Calculated properties

compound  symmetry  case  method  minimum S-Si distance [Å]  minimum S-Ti distance [Å]  S offset from the closest perfect-lattice Si position (a vacancy) [Å]  S jump distance [Å]
titanium disilicide (TiSi₂)  Cmcm, #63  S hopping between interstitial positions, kick-out of Si by S, highest saddle for diffusion within the (010) plane, S coordinated by 3 Si + 1 Ti, host Si relaxed off lattice sites  DFT (r2SCAN)  2.06  2.21  1.32  2.57